DFT results

Formula; Case; Theory; Remark; avg. phonon-defect scattering rate (ΔIFC only, f = 0.5 THz) [ns⁻¹]; avg. phonon-defect scattering rate (ΔIFC only, f = 1 THz) [ns⁻¹]; avg. phonon-defect scattering rate (ΔIFC only, f = 1.5 THz) [ns⁻¹]; avg. phonon-defect scattering rate (ΔIFC only, f = 2 THz) [ns⁻¹]; avg. phonon-defect scattering rate (ΔIFC only, f = 3 THz) [ns⁻¹]; avg. phonon-defect scattering rate (ΔIFC only, f = 4 THz) [ns⁻¹]
zinc-blende AsGa; lanthanum-on-gallium substitution (La_Ga), neutral, La relaxed off the site, 1e20 defects/cm³; PBEsol (partly with r2SCAN force constants) + T-matrix and Boltzmann transport; "the same calculation in r2SCAN missed its lab check; from a small supercell, whose images affect the defect strongly"; 0.17; 4.5; 110; 92; 77; 69